Computed values

* Pb2O3 in P21/c, N on O's site, site 4e at 0.06 0.07 0.36: r2SCAN with HSE06 band edges (remark: further charges may be stable) transition level above valence band (+1/-1) 0.78 eV, transition level below conduction band (+1/-1) 1.21 eV
* MgTa2O6 in Pbcn, interstitial H: HSE06 hybrid DFT (remark: further charges may be stable) transition level above valence band (+1/-1) 4.84 eV, transition level below conduction band (+1/-1) 0.92 eV
* IrSb₂ in P2₁/c, no. 14, (001) slab, terminated by Sb over Sb and Ir: r2SCAN meta-GGA outer atoms move out from slab middle (Sb) -0.26 Å
* tetragonal TiPbO₃, substitutional Tl impurity at the Pb site: HSE06 hybrid DFT transition level above valence band (+1/-1) 0.73 eV, transition level below conduction band (+1/-1) 2.39 eV
* CrSiF₆ in P-1, no. 2, (10-1) slab, terminated by F over F and F, from the bulk band edges: r2SCAN+U electron affinity 3.61 eV
* Mg2TiO4 in P4122, interstitial Mg: r2SCAN with HSE06 band edges (remark: further charges may be stable) transition level above valence band (+2/+1) 4.00 eV, transition level below conduction band (+2/+1) 1.24 eV
* Sr4RhO6 in R-3c, (10-11) surface, ending in Sr over 2 O, from the bulk band edges: r2SCAN meta-GGA ionization energy 3.19 eV
* Hg₂CuBS₄ in I-4, no. 82, substitutional Eu impurity at the Hg site, site 2c at 0 0.5 0.25, in the growth that favours it most: r2SCAN with HSE06 band edges (remark: further charges may be stable) formation energy with Fermi level at valence band top (charge 0) 0.72 eV, formation energy with Fermi level at valence band top (charge -1) 2.41 eV
* YMnRuGe2 in I-4m2, (001) surface, ending in half a plane of Y over Ge: r2SCAN meta-GGA work function 2.93 eV
* InAl3As4 in P-43m, interstitial H: r2SCAN with HSE06 band edges transition level above valence band (+1/-1) 0.97 eV, transition level below conduction band (+1/-1) 1.21 eV
* PtZnBa₃O₆ in R-3c, no. 167, Zn on the Pt site, in the growth that favours it most: r2SCAN with HSE06 band edges (remark: further charges may be stable) formation energy with Fermi level at valence band top (charge 0) 2.96 eV, formation energy with Fermi level at valence band top (charge -1) 3.16 eV, formation energy with Fermi level at valence band top (charge -2) 4.29 eV
* MoO₃ in Pc, no. 7: r2SCAN+rVV10 exfoliation energy 31.9 meV/Å², exfoliation energy 52 meV/atom, exfoliation energy without relaxing the layer 63.2 meV/Å², exfoliation energy from a better stacking 50.3 meV/Å², layer step in vacuum level 3.04 eV
* In₂Ba₃P₄ in C2/c, no. 15, neutral vacancy on the P sublattice, site 8f at 0.16 0.09 0.57, P-rich: r2SCAN+rVV10 defect formation energy 2.17 eV
* rutile GeO2 in P42/mnm, O vacancy: r2SCAN with HSE06 band edges (remark: further charges may be stable) zero phonon line (hole capture at charge 0) 2.44 eV, relaxation energy (hole capture at charge 0) 1.18 eV, mean phonon energy (hole capture at charge 0) 62 meV, lower bound on the Huang Rhys factor (hole capture at charge 0) 19.2, classical barrier to nonradiative capture (hole capture at charge 0) 0.33 eV, emission peak if radiative (hole capture at charge 0) 1.25 eV
* NaCl-type BaTe, (110) slab, terminated by half a layer of BaTe over BaTe, from the bulk band edges: r2SCAN+rVV10 ionization energy 4.59 eV; vs experiment: BaTe (cubic, Fm-3m): ionisation energy = 4.8 eV (298 K, photoelectric threshold)
* Ge, Ta diffusing interstitially, q=+1, unpaired electrons: 2: HSE06 hybrid DFT migration barrier (in all three dimensions) 1.13 eV
* rhombohedral YOF in R-3m, (0001) surface, ending in F over Y: r2SCAN meta-GGA surface energy 0.52 J/m2
* HfS₂ in P6₃/mmc, no. 194, substitutional F impurity at the S site, in the growth that favours it most: r2SCAN+rVV10 with HSE06 band edges formation energy with Fermi level in mid gap 0.26 eV
* Ga3AlP4 in I-42m, Ga vacancy, site 4d at 0 0.5 0.25, in the growth that favours it most: r2SCAN with HSE06 band edges formation energy with Fermi level in mid gap 3.19 eV
* GaN, substitutional B impurity at the Ga site paired with a substitutional Si impurity at the Ga site: r2SCAN meta-GGA binding energy (positive if they attract) (B_Ga(0) + Si_Ga(+1) → B_Ga–Si_Ga(+1)) -0.07 eV
* In₄Sc₂O₉ in P-3c1, no. 165, Sc self-interstitial, in the growth that favours it most: r2SCAN with HSE06 band edges (remark: further charges may be stable) formation energy with Fermi level at valence band top (charge +3) -5.48 eV, formation energy with Fermi level at valence band top (charge +2) -2.24 eV
* AlPd₂Ca₂ in C2/c, no. 15, (001) slab, terminated by half a layer of Al over Ca: r2SCAN meta-GGA tensile surface stress averaged over directions 1.1 N/m
* Tm₂BaS₄ in Pnma, no. 62, (100) slab, terminated by Ba over S, from the bulk band edges: HSE06 hybrid DFT (remark: 4f levels left out) ionization energy 4.79 eV
* Föppl-structure Li₂O₂, substitutional N impurity at the O site: r2SCAN with HSE06 band edges unpaired electrons (charge +1) 0.00, unpaired electrons (charge 0) 1, unpaired electrons (charge -1) 0.00